DFT results

When Mg3AuAg2 (P4/mmm) is calculated with LDA (remark: doubtful: it includes the strain energy of another functional's geometry), the formation energy is -0.40 eV per atom.